[r2SCAN+U] tetragonal CoCuK₂F₆ in P4₂/mcm, tetragonal: ρ = 3.96 g/cm³, energy relative to competing phases = 32 meV/atom
[r2SCAN+rVV10 with independent particles and HSE06's gap, at 589 nm] rhombohedral CdPtB₂O₆ in R3̄, rhombohedral, gap: HSE06, wavelength: 589, thickness: 500: 589 nm refractive index = 2.16, birefringence at 589 nm = 0.225
[hybrid DFT (HSE06)] orthorhombic AlLiS₂ in Pmc2₁, orthorhombic: calculated electronic band gap = 4.4 eV
[DFT (r2SCAN)] tetragonal Ir₂RhCo in P4/mmm, tetragonal: volume per atom = 13 Å³/atom
[DFT (r2SCAN)] hexagonal Ru₃Ti₃SiSb₂ in P6̄2m, hexagonal: ΔEf = -0.6 eV/atom
[DFT-PBE] ZrCo2Be in R-3m: bulk modulus = 93 GPa
[DFT (r2SCAN)] monoclinic CdBiO₂Br in P2₁/m, monoclinic: ρ = 7.10 g/cm³, energy relative to competing phases = -31 meV/atom, E_coh = 3.35 eV/atom
[DFT (r2SCAN)] cubic Pa₃Ge in Pm3̄m, cubic: ΔEf = -0.3 eV/atom